At the PBEsol level, the (001) surface of Cr4SnS8 (space group F-43m) (5.0 Å film) shows a calculated band-gap energy of 0.00 eV.
According to LDA, the (001) surface of NiCuAl (space group Cmcm) (9.5 Å film) (remark: doubtful: it includes the strain energy of another functional's geometry) has a surface energy γ of 2.20 J/m2.
According to PBEsol, a Ta₅Mn₄Fe(110) slab (space group P4/mmm, tetragonal) (4.3 Å slab) (remark: doubtful) has a magnetic moment of 0.24 μB per atom.
At the PBEsol level, a NaNpCO₅(100) slab (space group Pmn2₁, orthorhombic) (7.3 Å slab) (remark: doubtful) shows a vacuum work function of 2.88 eV.
According to PET-MAD-S 1.6 (machine-learned potential), a Cd₃Zn₂S₃Se₂(100) slab (space group Imm2, orthorhombic) (8.1 Å slab) has a surface energy γ of 0.41 J/m2.
At the EAM (force field) level, a TiPt(100) slab (space group Pnma, orthorhombic) (10.1 Å slab) shows a surface energy γ of 1.73 J/m2.
According to optB88-vdW, an Y₃Zn₂Si₄(010) slab (space group C2/m, monoclinic) (8.1 Å slab) has an average DOS within approximately ±0.2 eV of the Fermi level of 0.450 states/eV per atom.
At the r2SCAN level, the (11-20) surface of NiCuF6 (space group R-3) (4.9 Å film) shows an electron affinity (EA) of 8.63 eV.
According to HSEsol, CsNa₂H₃ (space group Immm, orthorhombic) has a calculated band-gap energy of 3.68 eV.
At the HSE06 level, Fe₂Co₃NiPd₂ (space group P1̄, triclinic) (remark: doubtful: it includes the strain energy of another functional's geometry) shows an E_mix (ref. Fe₂Co₃Ni₃ and Fe₂Co₃Pd₃, both C2/m) of 8.118 meV per atom.
At the PBEsol level, neutral Al on the Mn site (Al_{Mn}) in MnGa₄Al (space group I4/mcm, tetragonal) (supercell size: 24 atoms) shows an average DOS within approximately ±0.4 eV of the Fermi level of 0.495 states/eV per atom, a spin polarization near the Fermi level of -9.46 %, a total spin moment m_s of the cell of 2.572 μ_B and a maximum site-projected spin moment of 1.556 μ_B.
According to PBEsol, Ag₂Au₆InSb (space group C2, monoclinic) has a D_calc of 15.05 g/cm3, an average nearest-neighbor distance ⟨d_NN⟩ of 2.893 Å, a unit-cell edge length a of 5.030 Å, a b lattice parameter of 14.87 Å, a lattice parameter c of 5.015 Å and a β angle of the conventional unit cell of 106.0 degrees.
According to HSE06, SrCuScN (space group P4/nmm, tetragonal) has an atomic volume of 20.0 Å3/atom.
According to rSCAN, K₂AuBr₄ (space group P4/mmm, tetragonal) has an enthalpy of formation of -1.31 eV atom⁻¹.
According to r2SCAN, As substituting for P in CaCu2P2 (space group I4/mmm) (1 in 18) has a ΔE_sub of 0.20 eV.
According to PBEsol+D3(BJ), a BeZnTe₂(010) slab (space group Cm, monoclinic) (10.3 Å slab) has an ionization potential of 5.27 eV.
According to PBEsol, a CaZn₃Al(100) slab (space group I4mm, tetragonal) (10.4 Å slab) has a surface energy γ of 1.06 J/m2.
At the HSE06 level, Mg₅S₃TeSe (space group Imm2, orthorhombic) shows an enthalpy of formation of -1.38 eV atom⁻¹.
According to PBEsol, a Se-for-N substitution (Se_{N}) in MoN₂ (space group P6̄m2, hexagonal) (substituted fraction x = 1/36) has a ΔE_sub of 5.16 eV.
According to r2SCAN, a neutral O vacancy (next to 1 Bi, 1 Ir and 1 Sc) in Sc2IrBiO8 (space group Cmmm) (24-atom cell) (remark: not the ground state) has an average outward breathing displacement of the defect's nearest neighbours of -0.003 Å and a largest displacement of a host atom of 0.498 Å.
According to rev-vdW-DF2, a MgSc₂Hf(110) slab (space group P4/mmm, tetragonal) (11.3 Å slab) has a vacuum work function of 3.64 eV.
At the HSE06 level, a Zn-for-Cd substitution (Zn_{Cd}) (next to 3 S and 3 Se) in PbCd₄S₃Se₂ (space group C2/m, monoclinic) (substituted fraction x = 1/12) shows a unit-cell edge length a of 13.27 Å, a b lattice parameter of 3.983 Å, a lattice parameter c of 9.811 Å, an average distance from the dopant site to its 6 nearest neighbors of 2.769 Å and a relative change in volume per atom of -0.190 %.
According to HSE06, a Cs₂Cd₂OSe₂(010) slab (space group C2/m, monoclinic) (4.3 Å slab) has an ionization potential of 3.49 eV.
According to SCAN+rVV10, neutral Zr on the La site (Zr_{La}) in LaZrGe (space group P4/nmm, tetragonal) (supercell size: 24 atoms) has an average DOS within approximately ±0.4 eV of the Fermi level of 1.067 states/eV per atom.